First-principles data

At the DFT-HSE06 level, an Al3InP3Sb(11-20) slab (R3m) (10.1 Å film) shows an ionization potential of 5.38 eV.

According to DFT-HSE06, the (100) surface of Cu2ZrS3 (C2/m) (9.1 Å film) has an ionization potential of 5.68 eV.

At the HLE17 level, the (100) surface of SrTcO3 (C2/m) (18.2 Å film) shows an ionization potential of 5.01 eV.

According to DFT-PBEsol, the (001) surface of Sc2InGa2N5 (C2/m) (9.9 Å film) has an ionization potential of 5.34 eV.

According to DFT-HSE06, the (010) surface of Ca2ScBiO6 (P21/c) (11.5 Å film) has an ionization potential of 7.00 eV.

According to EV93, the (010) surface of B4PAs2Sb (Cm) (8.5 Å film) has an ionization potential of 4.90 eV.

According to HISS, a (001)-oriented surface of TlNiO3 (thallium nickelate) (Pnma) (7.8 Å film) has an ionization potential of 7.47 eV.

At the DFT-HSE06 level, a Sc2YN3(100) slab (P4/nmm) (6.5 Å film) shows an ionization potential of 3.69 eV.